Calculated properties

When the lithium iron oxide Li<sub>8</sub>FeO<sub>6</sub> (space group P-1) is calculated with r2SCAN+U, the n-type DOS effective mass is 5.6 m0, the conduction band effective density of states N<sub>c</sub> at 300 K is 3.3e+20 cm^-3, the separation between the lowest conduction band and the next one of the same spin is 1.35 eV, the hole effective mass is 19 m0, the m<sub>h</sub>* (DOS) is 16 m0 and the effective density of states at the valence band edge at 300 K is 1.7e+21 cm^-3.

When the calcium manganese molybdenum oxide CaMnMo<sub>2</sub>O<sub>8</sub> (space group I-4m2) is calculated with r2SCAN+U, the n-type DOS effective mass is 1.5 m0, the conduction band effective density of states N<sub>c</sub> at 300 K is 4.8e+19 cm^-3, the separation between the lowest conduction band and the next one of the same spin is 0.25 eV, the hole effective mass is 4.6 m0, the m<sub>h</sub>* (DOS) is 4.0 m0 and the effective density of states at the valence band edge at 300 K is 2e+20 cm^-3.

We ran DFT-r2SCAN on the Mg-Zr-In compound Mg<sub>3</sub>Zr<sub>2</sub>In<sub>3</sub> (space group Pmmm) and found that its ΔH<sub>f</sub> is -0.33 eV/atom.

We ran DFT-r2SCAN on the lead ytterbium oxide Pb<sub>3</sub>Yb<sub>4</sub>O<sub>12</sub> (space group P-1) and found that its theoretical direct band gap is 0.90 eV and its theoretical electronic band gap E<sub>g</sub> with SOC included is 0.69 eV.

We ran DFT-r2SCAN on the barium ruthenium oxide Ba<sub>3</sub>RuO<sub>7</sub> (space group P4/mbm) and found that its worst-axis ρ<sub>0λ</sub> is 381 ×10⁻¹⁶ Ω m².

We ran DFT-HSE06 on ZnCoP<sub>2</sub>O<sub>7</sub> (space group P-1) and found that its theoretical E<sub>g</sub> is 4.89 eV.

When MgNb2Ir2 (space group P4/mbm) is calculated with DFT-r2SCAN, the lightness (L*) is 78, the CIELAB a* (+ red, − green) is 0.00, the colour coordinate b* is 1 and the CIE 1976 a,b chroma is 1.

When the Zr-Ta-Ru compound Zr<sub>2</sub>TaRu (space group Imm2) is calculated with DFT-r2SCAN, the unscreened free-electron (Drude) plasma energy is 4.52 eV, the lowest principal unscreened plasma frequency is 3.30 eV, the lowest-energy plasmon is 13.74 eV, the −Re(ε)/Im(ε) at a wavelength of 633 nm is 0.01, the α<sub>s</sub> (opaque sample) is 38 % and the visible transmittance T<sub>vis</sub> at a film thickness of 10 nm is 15 %.

We ran DFT-r2SCAN on the Er-Mg-Pd compound ErMgPd (space group P-62m) and found that its worst-axis ρ<sub>0λ</sub> is 26.9 ×10⁻¹⁶ Ω m².

We ran DFT-HSE06 on CaSiCl (space group R-3m) and found that its theoretical direct band gap is 1.81 eV and its theoretical electronic band gap E<sub>g</sub> with SOC included is 0.49 eV.

We ran DFT-r2SCAN on D03 Fe<sub>3</sub>Si and found that its elastic stiffness constant C<sub>11</sub> is 185 GPa, its elastic stiffness constant C<sub>12</sub> is 169 GPa and its elastic stiffness constant C<sub>44</sub> is 129 GPa. In the lab, Fe3Si (Fm-3m) shows a C11 of 234.09 GPa (DO3), a C12 of 156 GPa (single crystal, 293 K, ultrasonic) and a C44 of 135 GPa (single crystal, 293 K, ultrasonic).

When the Ag-Al compound Ag<sub>5</sub>Al (space group Cm) is calculated with DFT-r2SCAN, the unscreened free-electron (Drude) plasma energy is 6.79 eV, the lowest principal unscreened plasma frequency is 6.55 eV, the −Re(ε)/Im(ε) at a wavelength of 633 nm is 2.0, the α<sub>s</sub> (opaque sample) is 19 %, the visible transmittance T<sub>vis</sub> at a film thickness of 10 nm is 34 % and the hyperbolic window width is 0.00 eV.